According to vdW-DF-C09, ordered Ge₂Sn₀.₅Si₀.₅N₄ (No. 160) has a harmonic mean of the directional hole effective masses of 0.714 m0.